Calculated properties

Aluminum-site niobium (next to 8 Al and 4 Ti) in HfGa2-type TiAl2 (1 in 16) was studied in HSE06 (remark: doubtful: it includes the strain energy of another functional's geometry), where its substitution energy equals 0.65 eV.

Nb2Pt2S4Te3Se [#1] was studied in GAM, where its density of states within about 0.4 eV of the Fermi level equals 0.513 states/eV per atom.

Within r2SCAN, scandium-site strontium in Sc2IrO6 [#136] (1 in 8) is found to have a lattice constant a of 4.771 Å, a lattice constant c of 9.537 Å, a mean distance from the doped site to its 6 nearest neighbours of 2.343 Å and a change in volume per atom of 3.457 %.

ZrB12 (001) [#225] (3.7 Å film) was studied in r2SCAN+SOC, where its density of states within about 0.2 eV of the Fermi level equals 0.463 states/eV per atom.